Relaxed structures from a DFT study of S on C's site at the Si core of the Frank partial of vacancy type in SiC (P63mc)

They can include metastable forms and reference structures, such as a clean host or a free molecule. Learned potentials proposed many of the starting structures, and made any amorphous part.

The defect in the perfect supercell (C383SSi384), relaxed in r2SCAN:
768
Lattice="15.992 -20.1532 0 15.992 20.1532 0 0 0 12.3107" pbc="T T T"
C 17.769 -15.737 0
Si 15.988 -15.108 0.002
C 10.66 -13.224 0.001
C 15.993 -13.221 0
Si 14.214 -12.591 0.001
Si 19.547 -12.592 -0.001
C 8.884 -10.7 0
C 14.216 -10.697 0
C 19.547 -10.699 0
Si 10.662 -10.076 0
Si 15.993 -10.075 0.001
Si 21.323 -10.076 0
C 10.662 -8.188 0
C 15.993 -8.187 0
C 21.323 -8.188 0
Si 7.111 -7.561 -0.001
Si 12.44 -7.557 0
Si 17.77 -7.556 0
Si 23.099 -7.557 0
C 12.44 -5.662 0
C 17.77 -5.662 0
C 23.099 -5.663 0.001
Si 10.665 -5.04 -0.001
Si 15.993 -5.039 0
Si 21.323 -5.039 0.001
Si 26.65 -5.041 0
C 10.665 -3.151 -0.001
C 15.993 -3.15 0
C 21.322 -3.151 0.001
C 26.651 -3.152 0
Si 14.218 -2.52 0
Si 19.546 -2.519 0.001
Si 24.873 -2.519 0.001
C 14.217 -0.625 0
C 19.544 -0.625 0.001
C 24.87 -0.625 0.001
Si 15.994 -0.002 0
Si 21.321 -0.001 0.002
Si 26.644 0.002 0.004
C 15.993 1.887 0
C 21.32 1.888 0.001
C 26.649 1.89 0.001
Si 12.443 2.518 -0.001
Si 17.77 2.517 0.001
Si 23.096 2.519 0.002
Si 28.424 2.524 0.003
C 12.441 4.413 -0.001
C 17.769 4.412 0
C 23.097 4.414 0.001
C 28.427 4.418 0.001
Si 10.665 5.037 -0.001
Si 15.993 5.035 0
Si 21.322 5.036 0.001
Si 26.65 5.039 0.002
C 10.662 6.925 -0.001
C 15.992 6.923 0
C 21.322 6.925 0
Si 8.886 7.558 -0.001
Si 14.216 7.553 0
Si 19.546 7.554 0
Si 24.876 7.557 0.001
C 14.215 9.447 0
C 19.547 9.449 -0.001
C 8.884 9.451 0
Si 10.661 10.073 0
Si 15.992 10.068 -0.001
Si 21.324 10.071 -0.001
C 10.66 11.961 0
Si 15.1 -17.617 1.539
C 15.099 -15.728 1.535
Si 13.322 -15.108 1.54
Si 18.659 -15.108 1.541
C 13.325 -13.219 1.539
C 18.66 -13.223 1.538
Si 11.549 -12.593 1.54
Si 16.879 -12.595 1.542
C 11.549 -10.698 1.539
C 16.881 -10.699 1.54
C 22.212 -10.7 1.539
Si 7.997 -10.079 1.539
Si 13.327 -10.076 1.54
Si 18.657 -10.076 1.539
C 7.997 -8.189 1.538
C 13.327 -8.187 1.539
C 18.658 -8.187 1.539
C 23.988 -8.189 1.539
Si 9.775 -7.558 1.539
Si 15.105 -7.557 1.539
Si 20.434 -7.557 1.539
Si 25.764 -7.558 1.539
C 9.776 -5.663 1.538
C 15.105 -5.662 1.539
C 20.434 -5.663 1.539
C 25.765 -5.664 1.54
Si 8.001 -5.042 1.538
Si 13.329 -5.039 1.539
Si 18.658 -5.039 1.539
Si 23.988 -5.038 1.54
C 2.686 -3.181 1.537
C 8.002 -3.152 1.537
C 13.329 -3.151 1.538
C 18.658 -3.15 1.539
C 23.987 -3.15 1.54
C 29.315 -3.163 1.534
Si 6.229 -2.522 1.537
Si 11.554 -2.52 1.538
Si 16.882 -2.52 1.539
Si 22.211 -2.519 1.54
Si 27.537 -2.518 1.54
C 6.235 -0.625 1.534
C 11.554 -0.625 1.538
C 16.881 -0.625 1.539
C 22.209 -0.625 1.54
C 27.535 -0.624 1.536
Si 8.012 0.001 1.536
Si 13.331 -0.001 1.538
Si 18.657 -0.001 1.539
Si 23.986 0 1.542
Si 29.306 0.005 1.545
Si 2.907 0.083 1.531
C 2.696 1.914 1.532
C 8.004 1.889 1.537
C 13.33 1.887 1.538
C 18.657 1.887 1.539
C 23.983 1.888 1.539
C 29.317 1.892 1.543
Si 4.477 2.544 1.535
Si 9.781 2.52 1.538
Si 15.106 2.517 1.539
Si 20.434 2.518 1.54
Si 25.76 2.518 1.541
C 4.452 4.426 1.537
C 9.777 4.414 1.538
C 15.105 4.412 1.539
C 20.434 4.413 1.54
C 25.762 4.415 1.54
Si 8.001 5.04 1.538
Si 13.329 5.035 1.538
Si 18.658 5.035 1.539
Si 23.987 5.037 1.54
C 7.998 6.927 1.538
C 13.327 6.924 1.538
C 18.657 6.924 1.539
C 23.987 6.926 1.54
Si 6.221 7.56 1.538
Si 11.55 7.555 1.538
Si 16.881 7.553 1.539
Si 22.212 7.555 1.539
C 11.549 9.449 1.539
C 16.881 9.448 1.538
C 22.212 9.45 1.538
Si 7.996 10.076 1.539
Si 13.325 10.07 1.539
Si 18.659 10.068 1.538
C 13.325 11.958 1.538
C 18.66 11.958 1.538
Si 15.101 12.581 1.538
Si 20.441 12.583 1.538
C 15.101 14.476 1.538
C 20.446 14.478 1.538
Si 13.32 15.103 1.536
Si 18.673 15.073 1.539
Si 16.88 17.395 1.537
S 0.856 -0.594 1.597
C 16.008 -18.187 3.052
Si 17.772 -17.617 3.077
C 17.776 -15.729 3.078
Si 15.983 -15.124 3.091
C 10.659 -13.223 3.078
C 15.992 -13.227 3.079
C 21.325 -13.223 3.078
Si 14.215 -12.595 3.081
Si 19.547 -12.592 3.078
C 8.884 -10.7 3.078
C 14.216 -10.699 3.078
C 19.547 -10.698 3.077
Si 10.662 -10.077 3.078
Si 15.992 -10.076 3.078
Si 21.323 -10.076 3.078
C 10.662 -8.188 3.078
C 15.993 -8.187 3.078
C 21.323 -8.188 3.078
Si 7.111 -7.561 3.078
Si 12.44 -7.557 3.078
Si 17.769 -7.557 3.078
Si 23.1 -7.557 3.078
C 7.112 -5.665 3.077
C 12.44 -5.662 3.078
C 17.77 -5.662 3.078
C 23.1 -5.663 3.078
Si 5.338 -5.046 3.079
Si 10.665 -5.04 3.077
Si 15.993 -5.039 3.078
Si 21.323 -5.039 3.078
Si 26.652 -5.037 3.079
C 5.338 -3.155 3.075
C 10.665 -3.151 3.077
C 15.993 -3.151 3.078
C 21.322 -3.151 3.078
C 26.654 -3.149 3.08
Si 3.565 -2.531 3.085
Si 8.89 -2.52 3.077
Si 14.218 -2.52 3.077
Si 19.546 -2.519 3.078
Si 24.877 -2.517 3.08
C 30.142 -0.659 3.064
C 3.591 -0.627 3.086
C 8.892 -0.625 3.077
C 14.217 -0.625 3.077
C 19.545 -0.625 3.078
C 24.875 -0.624 3.079
Si 5.371 0.005 3.086
Si 10.669 -0.001 3.077
Si 15.994 -0.002 3.078
Si 21.322 -0.001 3.079
Si 26.657 0.001 3.09
C 5.344 1.892 3.078
C 10.666 1.888 3.077
C 15.993 1.887 3.078
C 21.321 1.888 3.079
C 26.644 1.89 3.076
Si 7.12 2.524 3.079
Si 12.443 2.518 3.077
Si 17.77 2.517 3.078
Si 23.098 2.518 3.079
Si 28.416 2.531 3.088
C 7.113 4.417 3.077
C 12.441 4.412 3.077
C 17.769 4.412 3.078
C 23.098 4.414 3.079
C 28.427 4.425 3.076
Si 5.337 5.044 3.08
Si 10.664 5.037 3.077
Si 15.993 5.035 3.078
Si 21.323 5.036 3.079
Si 26.653 5.04 3.079
C 10.662 6.925 3.077
C 15.992 6.923 3.078
C 21.323 6.925 3.078
Si 8.886 7.558 3.078
Si 14.216 7.553 3.078
Si 19.546 7.553 3.078
Si 24.876 7.557 3.079
C 14.215 9.447 3.077
C 19.547 9.448 3.078
C 8.885 9.451 3.078
Si 10.661 10.074 3.078
Si 15.992 10.068 3.078
Si 21.324 10.07 3.078
C 10.661 11.962 3.078
C 15.992 11.957 3.078
C 21.326 11.959 3.078
Si 12.436 12.591 3.078
Si 17.77 12.581 3.079
C 12.437 14.485 3.078
C 17.771 14.476 3.078
Si 15.982 15.075 3.091
C 15.983 16.966 3.09
Si 14.2 17.627 3.076
Si 31.667 0.237 3.622
Si 15.085 -17.695 4.643
C 15.095 -15.745 4.628
Si 13.33 -15.117 4.622
Si 18.66 -15.107 4.617
C 13.324 -13.222 4.618
C 18.66 -13.22 4.617
Si 11.55 -12.594 4.618
Si 16.879 -12.595 4.617
C 11.549 -10.698 4.617
C 16.881 -10.699 4.617
C 22.212 -10.7 4.617
Si 7.997 -10.079 4.617
Si 13.327 -10.076 4.617
Si 18.657 -10.076 4.617
C 7.997 -8.189 4.617
C 13.327 -8.187 4.617
C 18.658 -8.187 4.617
C 23.988 -8.189 4.617
Si 9.775 -7.558 4.617
Si 15.105 -7.557 4.617
Si 20.434 -7.557 4.617
Si 25.764 -7.558 4.617
C 9.776 -5.663 4.616
C 15.105 -5.662 4.617
C 20.435 -5.662 4.617
C 25.764 -5.664 4.617
Si 8 -5.041 4.617
Si 13.329 -5.039 4.616
Si 18.658 -5.039 4.617
Si 23.988 -5.038 4.617
C 2.672 -3.163 4.614
C 8.001 -3.152 4.615
C 13.329 -3.151 4.616
C 18.658 -3.15 4.617
C 23.988 -3.151 4.617
C 29.317 -3.159 4.619
Si 6.227 -2.522 4.618
Si 11.554 -2.52 4.616
Si 16.882 -2.52 4.616
Si 22.211 -2.519 4.617
Si 27.541 -2.504 4.621
C 6.235 -0.626 4.622
C 11.554 -0.625 4.616
C 16.881 -0.625 4.616
C 22.209 -0.625 4.617
C 27.539 -0.616 4.63
Si 2.668 0.004 4.622
Si 8.01 0 4.618
Si 13.331 -0.002 4.616
Si 18.658 -0.002 4.617
Si 23.986 -0.001 4.618
Si 29.355 0.038 4.644
C 2.666 1.891 4.615
C 8.004 1.888 4.617
C 13.33 1.887 4.616
C 18.657 1.887 4.617
C 23.984 1.889 4.618
C 29.266 1.924 4.627
Si 4.445 2.523 4.617
Si 9.78 2.519 4.616
Si 15.106 2.517 4.616
Si 20.434 2.518 4.617
Si 25.764 2.519 4.619
C 4.447 4.417 4.615
C 9.776 4.413 4.616
C 15.105 4.412 4.617
C 20.434 4.413 4.617
C 25.764 4.416 4.618
Si 8 5.039 4.617
Si 13.329 5.035 4.616
Si 18.658 5.035 4.617
Si 23.988 5.037 4.618
C 7.998 6.927 4.616
C 13.327 6.924 4.616
C 18.658 6.924 4.617
C 23.987 6.927 4.617
Si 6.221 7.56 4.617
Si 11.55 7.555 4.616
Si 16.881 7.553 4.617
Si 22.212 7.555 4.617
C 11.549 9.449 4.616
C 16.881 9.447 4.617
C 22.212 9.45 4.617
Si 7.996 10.076 4.617
Si 13.325 10.07 4.617
Si 18.659 10.069 4.617
C 13.324 11.957 4.617
C 18.659 11.958 4.617
Si 15.1 12.582 4.62
Si 20.437 12.589 4.616
C 15.097 14.473 4.624
C 20.439 14.483 4.615
Si 13.321 15.11 4.62
Si 18.663 15.102 4.618
Si 16.888 17.627 4.623
C 0.937 -0.66 4.654
Si 31.93 0.045 6.113
C 16.008 -18.225 6.2
Si 17.765 -17.62 6.166
C 17.773 -15.728 6.153
Si 15.984 -15.116 6.151
C 10.658 -13.222 6.157
C 15.993 -13.222 6.157
C 21.324 -13.225 6.155
Si 14.215 -12.593 6.155
Si 19.547 -12.592 6.156
C 8.884 -10.7 6.156
C 14.215 -10.697 6.156
C 19.547 -10.698 6.156
Si 10.662 -10.076 6.155
Si 15.992 -10.076 6.155
Si 21.323 -10.076 6.156
C 10.662 -8.187 6.155
C 15.993 -8.187 6.155
C 21.323 -8.188 6.155
Si 7.109 -7.559 6.155
Si 12.44 -7.557 6.155
Si 17.77 -7.557 6.155
Si 23.099 -7.557 6.155
C 7.11 -5.664 6.155
C 12.44 -5.662 6.155
C 17.77 -5.662 6.155
C 23.099 -5.663 6.155
Si 5.334 -5.042 6.155
Si 10.665 -5.04 6.155
Si 15.994 -5.039 6.155
Si 21.323 -5.038 6.155
Si 26.651 -5.038 6.156
C 5.334 -3.152 6.153
C 10.665 -3.151 6.155
C 15.994 -3.15 6.155
C 21.322 -3.15 6.156
C 26.652 -3.151 6.156
Si 3.557 -2.519 6.154
Si 8.89 -2.52 6.155
Si 14.218 -2.52 6.155
Si 19.546 -2.519 6.155
Si 24.875 -2.517 6.156
C 3.563 -0.624 6.152
C 8.893 -0.625 6.156
C 14.218 -0.625 6.154
C 19.544 -0.625 6.155
C 24.868 -0.624 6.16
C 30.178 -0.649 6.195
Si 5.336 0.002 6.157
Si 10.668 -0.001 6.155
Si 15.994 -0.002 6.155
Si 21.321 -0.001 6.156
Si 26.647 0.001 6.156
C 5.336 1.889 6.153
C 10.666 1.887 6.155
C 15.993 1.887 6.155
C 21.32 1.888 6.156
C 26.638 1.891 6.165
Si 7.112 2.52 6.154
Si 12.443 2.518 6.155
Si 17.77 2.517 6.155
Si 23.097 2.519 6.156
Si 28.409 2.535 6.159
C 7.111 4.414 6.155
C 12.441 4.412 6.155
C 17.769 4.412 6.155
C 23.098 4.414 6.156
C 28.423 4.427 6.165
Si 5.333 5.039 6.155
Si 10.664 5.037 6.155
Si 15.993 5.035 6.155
Si 21.323 5.036 6.156
Si 26.65 5.042 6.159
C 10.662 6.925 6.155
C 15.992 6.923 6.155
C 21.322 6.925 6.156
Si 8.886 7.557 6.155
Si 14.216 7.554 6.155
Si 19.546 7.554 6.156
Si 24.875 7.558 6.156
C 14.215 9.448 6.155
C 19.547 9.449 6.156
C 8.885 9.451 6.155
Si 10.661 10.074 6.155
Si 15.993 10.069 6.156
Si 21.324 10.073 6.156
C 10.66 11.962 6.155
C 15.993 11.957 6.156
C 21.324 11.962 6.156
Si 12.436 12.591 6.156
Si 17.769 12.59 6.155
C 12.435 14.484 6.156
C 17.769 14.485 6.154
Si 15.99 15.109 6.157
C 15.988 16.994 6.153
Si 14.205 17.631 6.164
Si 15.102 -17.614 7.7
C 15.096 -15.723 7.701
Si 13.321 -15.105 7.697
Si 18.658 -15.111 7.691
C 13.325 -13.217 7.697
C 18.659 -13.223 7.695
Si 11.548 -12.592 7.695
Si 16.88 -12.592 7.693
C 11.549 -10.697 7.695
C 16.882 -10.697 7.695
C 22.212 -10.701 7.694
Si 7.997 -10.078 7.694
Si 13.327 -10.076 7.694
Si 18.658 -10.075 7.695
C 7.997 -8.188 7.694
C 13.327 -8.187 7.694
C 18.658 -8.187 7.694
C 23.987 -8.189 7.694
Si 9.775 -7.558 7.694
Si 15.105 -7.557 7.694
Si 20.435 -7.556 7.694
Si 25.764 -7.559 7.694
C 9.775 -5.662 7.694
C 15.105 -5.662 7.694
C 20.435 -5.662 7.694
C 25.763 -5.665 7.694
Si 7.999 -5.04 7.693
Si 13.329 -5.039 7.694
Si 18.658 -5.039 7.694
Si 23.987 -5.039 7.694
C 7.999 -3.151 7.693
C 13.329 -3.151 7.694
C 18.658 -3.15 7.694
C 23.986 -3.151 7.695
C 29.312 -3.166 7.699
C 2.663 -3.149 7.691
Si 6.224 -2.52 7.691
Si 11.554 -2.52 7.693
Si 16.882 -2.52 7.694
Si 22.209 -2.519 7.695
Si 27.537 -2.519 7.695
C 0.878 -0.616 7.678
C 6.226 -0.625 7.692
C 11.556 -0.625 7.693
C 16.881 -0.625 7.694
C 22.205 -0.625 7.696
C 27.527 -0.624 7.701
Si 2.654 0.002 7.683
Si 8.003 0 7.692
Si 13.332 -0.002 7.693
Si 18.657 -0.002 7.694
Si 23.981 0 7.695
Si 29.302 -0.001 7.699
C 2.674 1.89 7.694
C 8.001 1.888 7.692
C 13.33 1.887 7.693
C 18.657 1.887 7.695
C 23.979 1.889 7.698
C 29.312 1.894 7.696
Si 4.446 2.519 7.693
Si 9.778 2.519 7.693
Si 15.106 2.518 7.694
Si 20.433 2.518 7.695
Si 25.755 2.52 7.697
C 4.444 4.415 7.694
C 9.776 4.413 7.693
C 15.105 4.412 7.694
C 20.434 4.413 7.695
C 25.759 4.416 7.697
Si 7.999 5.038 7.693
Si 13.329 5.036 7.694
Si 18.658 5.035 7.694
Si 23.985 5.038 7.696
C 7.997 6.926 7.694
C 13.328 6.924 7.694
C 18.657 6.924 7.694
C 23.986 6.927 7.695
Si 6.22 7.558 7.694
Si 11.551 7.555 7.694
Si 16.881 7.553 7.694
Si 22.211 7.556 7.695
C 11.55 9.45 7.694
C 16.882 9.447 7.694
C 22.211 9.451 7.694
Si 7.996 10.076 7.694
Si 13.326 10.071 7.694
Si 18.658 10.072 7.694
C 13.326 11.959 7.694
C 18.658 11.961 7.694
Si 15.102 12.589 7.693
Si 20.435 12.593 7.693
C 15.101 14.483 7.694
C 20.434 14.49 7.693
Si 13.321 15.106 7.696
Si 18.657 15.114 7.691
Si 16.875 17.648 7.685
C 15.987 -18.259 9.235
Si 17.765 -17.629 9.222
C 17.768 -15.735 9.232
Si 15.989 -15.104 9.229
C 10.659 -13.223 9.234
C 15.993 -13.218 9.234
C 21.324 -13.226 9.233
Si 14.214 -12.59 9.233
Si 19.547 -12.593 9.232
C 8.884 -10.7 9.233
C 14.216 -10.696 9.234
C 19.547 -10.699 9.233
Si 10.662 -10.076 9.233
Si 15.993 -10.075 9.233
Si 21.323 -10.076 9.233
C 10.662 -8.187 9.233
C 15.993 -8.186 9.233
C 21.323 -8.188 9.233
Si 7.109 -7.559 9.232
Si 12.44 -7.557 9.233
Si 17.77 -7.556 9.233
Si 23.099 -7.557 9.233
C 7.109 -5.663 9.232
C 12.44 -5.662 9.233
C 17.77 -5.662 9.233
C 23.099 -5.663 9.233
Si 5.333 -5.04 9.23
Si 10.665 -5.04 9.232
Si 15.994 -5.039 9.233
Si 21.323 -5.039 9.233
Si 26.649 -5.041 9.233
C 5.332 -3.15 9.231
C 10.665 -3.151 9.232
C 15.994 -3.15 9.233
C 21.322 -3.151 9.234
C 26.649 -3.153 9.234
Si 3.555 -2.517 9.225
Si 8.89 -2.52 9.23
Si 14.218 -2.52 9.232
Si 19.546 -2.519 9.233
Si 24.872 -2.519 9.234
C 3.557 -0.623 9.226
C 8.894 -0.625 9.228
C 14.218 -0.625 9.232
C 19.543 -0.625 9.234
C 24.865 -0.625 9.235
C 30.199 -0.624 9.234
Si 5.336 0.002 9.225
Si 10.67 -0.001 9.23
Si 15.994 -0.002 9.233
Si 21.32 -0.001 9.234
Si 26.638 0.002 9.23
Si 31.975 0.007 9.189
C 5.338 1.889 9.231
C 10.667 1.887 9.231
C 15.993 1.887 9.233
C 21.319 1.888 9.235
C 26.644 1.891 9.236
Si 7.114 2.52 9.231
Si 12.443 2.518 9.232
Si 17.77 2.517 9.233
Si 23.095 2.519 9.235
Si 28.419 2.526 9.229
C 7.111 4.414 9.232
C 12.441 4.412 9.232
C 17.769 4.412 9.233
C 23.096 4.414 9.235
C 28.424 4.42 9.236
Si 5.333 5.04 9.23
Si 10.665 5.037 9.232
Si 15.993 5.035 9.233
Si 21.322 5.036 9.234
Si 26.648 5.04 9.234
C 10.663 6.925 9.232
C 15.992 6.923 9.233
C 21.322 6.925 9.233
Si 8.886 7.557 9.232
Si 14.216 7.554 9.232
Si 19.546 7.554 9.233
Si 24.875 7.558 9.233
C 14.216 9.448 9.232
C 19.547 9.449 9.232
C 8.884 9.451 9.233
Si 10.661 10.073 9.232
Si 15.993 10.069 9.232
Si 21.323 10.073 9.232
C 10.659 11.961 9.233
C 15.993 11.958 9.231
C 21.323 11.964 9.232
Si 12.435 12.589 9.233
Si 17.769 12.591 9.231
C 12.433 14.482 9.234
C 17.768 14.488 9.231
Si 15.989 15.11 9.226
C 15.988 17 9.228
Si 14.208 17.632 9.228
Si 15.086 -17.609 10.749
C 0.891 -0.626 10.735
Si 29.288 0.007 10.75
C 15.099 -15.725 10.769
Si 13.319 -15.108 10.772
Si 18.657 -15.112 10.769
C 13.325 -13.22 10.773
C 18.659 -13.224 10.772
Si 11.548 -12.593 10.773
Si 16.881 -12.591 10.772
C 11.55 -10.698 10.772
C 16.882 -10.697 10.773
C 22.212 -10.7 10.771
Si 7.997 -10.079 10.772
Si 13.327 -10.075 10.772
Si 18.658 -10.075 10.772
C 7.997 -8.189 10.771
C 13.327 -8.186 10.772
C 18.658 -8.187 10.772
C 23.988 -8.189 10.772
Si 9.775 -7.558 10.771
Si 15.105 -7.557 10.772
Si 20.435 -7.557 10.772
Si 25.764 -7.559 10.772
C 9.775 -5.663 10.771
C 15.105 -5.662 10.772
C 20.435 -5.662 10.772
C 25.763 -5.665 10.772
Si 8 -5.041 10.77
Si 13.329 -5.039 10.772
Si 18.658 -5.039 10.772
Si 23.986 -5.039 10.773
C 8.001 -3.152 10.77
C 13.329 -3.151 10.771
C 18.658 -3.15 10.772
C 23.985 -3.151 10.773
C 29.315 -3.156 10.769
C 2.665 -3.149 10.769
Si 6.227 -2.521 10.766
Si 11.554 -2.52 10.771
Si 16.882 -2.52 10.772
Si 22.209 -2.519 10.773
Si 27.534 -2.521 10.771
C 6.237 -0.626 10.758
C 11.555 -0.625 10.77
C 16.881 -0.625 10.772
C 22.206 -0.625 10.773
C 27.525 -0.625 10.769
Si 2.673 0.009 10.754
Si 8.012 0 10.765
Si 13.331 -0.001 10.771
Si 18.657 -0.001 10.773
Si 23.982 0 10.774
C 2.67 1.891 10.767
C 8.006 1.888 10.768
C 13.33 1.887 10.771
C 18.656 1.887 10.773
C 23.983 1.889 10.774
C 29.308 1.895 10.77
Si 4.45 2.524 10.766
Si 9.781 2.52 10.769
Si 15.106 2.518 10.772
Si 20.433 2.518 10.773
Si 25.761 2.521 10.774
C 4.444 4.416 10.771
C 9.777 4.414 10.771
C 15.105 4.412 10.772
C 20.433 4.413 10.773
C 25.761 4.416 10.774
Si 8.001 5.039 10.769
Si 13.329 5.036 10.771
Si 18.658 5.035 10.772
Si 23.986 5.037 10.773
C 7.998 6.927 10.771
C 13.327 6.924 10.771
C 18.657 6.924 10.772
C 23.987 6.927 10.773
Si 6.221 7.56 10.77
Si 11.55 7.555 10.771
Si 16.881 7.553 10.771
Si 22.211 7.555 10.772
C 11.549 9.449 10.771
C 16.881 9.448 10.771
C 22.212 9.451 10.771
Si 7.996 10.076 10.771
Si 13.326 10.069 10.771
Si 18.658 10.07 10.771
C 13.325 11.957 10.771
C 18.659 11.96 10.77
Si 15.1 12.582 10.767
Si 20.436 12.591 10.77
C 15.097 14.476 10.762
C 20.435 14.489 10.771
Si 13.319 15.107 10.768
Si 18.659 15.108 10.768
Si 16.879 17.626 10.757
Si 31.866 0.085 12.1
C 15.983 -18.238 12.289
Si 17.774 -17.625 12.3
C 21.325 -13.223 12.309
C 7.112 -5.665 12.309
Si 5.337 -5.045 12.307
C 5.337 -3.154 12.309
Si 3.565 -2.529 12.301
Si 8.891 -2.52 12.308
C 3.592 -0.627 12.286
C 8.893 -0.625 12.307
C 30.179 -0.627 12.292
Si 5.374 0.005 12.292
Si 10.669 -0.001 12.309
C 5.347 1.892 12.304
C 10.667 1.888 12.309
Si 7.123 2.524 12.306
C 7.113 4.417 12.309
Si 5.337 5.045 12.306
C 15.992 11.957 12.309
C 21.325 11.961 12.308
Si 12.436 12.589 12.309
Si 17.77 12.582 12.308
C 12.435 14.482 12.308
C 17.77 14.479 12.308
Si 15.982 15.073 12.297
C 15.982 16.972 12.292
Si 14.2 17.622 12.307
